4H-SiC (P63mc), B on C's site next to Be on Si's site, 4H polytype, charge 0, spin 1/2, on the hexagonal site of Si and the quasi-cubic site of C, about Cs symmetry, nucleus: Si with 3 C at 1.87 to 1.90 Å and 1 B at 1.93 Å, 1.93 Å from the atom with the most spin; HSE06 (remark: this charge is never the stable one; probably depends on the cell's size; the isotropic part lacks core polarization); A_iso(²⁹Si): 10.4 MHz; ²⁹Si anisotropic hyperfine parameter b (with A∥ = a + 2b): 0.32 MHz